Cu5Mg [Cmmm, orthorhombic], on the lattice of MgNi5 / HSE06 / computed energy band gap: 0.00 eV